Calculated properties

Task: estimate the r²SCAN+rVV10 result for AgAl5Te8 (P-42m).
Answer: electron mass (in the ab plane) 0.49 m_e and electron mass (along c) 0.57 m_e

Q: What does r²SCAN+rVV10 give for BiOF (Pnma)?
A: The electron mass (along a) is 0.63 m_e, the electron mass (along b) is 1.0 m_e and the electron mass (along c) is 1.5 m_e.

Q: What does r2SCAN give for Y12Ge5S28 (No. 1)?
A: The electron mass (at 10° from a) is 1.9 m_e, the electron mass (at 8° from [1−1−1]) is 2.2 m_e and the electron mass (at 8° from [01−1]) is 6.7 m_e.

Task: estimate the r²SCAN+rVV10 result for Cs2CdI2Cl2 (I4/mmm).
Answer: electron mass (in the ab plane) 0.47 m_e and electron mass (along c) 0.46 m_e

Q: What does r²SCAN+U give for K2GeVF6 (P-1)?
A: The electron mass (along [1−1−1]) is 0.55 m_e, the electron mass (at 8° from a) is 2.5 m_e and the electron mass (at 8° from [01−1]) is 2.5 m_e.

Q: What does r2SCAN give for PbCl2-type ThS2 (No. 62)?
A: The electron mass (along c) is 0.67 m_e, the electron mass (along a) is 0.71 m_e and the electron mass (along b) is 1.2 m_e.

Q: What does r²SCAN+rVV10 give for RbAgAl2Cl8 (No. 147)?
A: The electron mass (in the ab plane) is 0.49 m_e and the electron mass (along c) is 0.47 m_e.

Q: What does r²SCAN+U give for Ba3Cr2SbO9 (No. 40)?
A: The electron mass (along c) is 4.4 m_e and the electron mass (along b) is 6.1 m_e.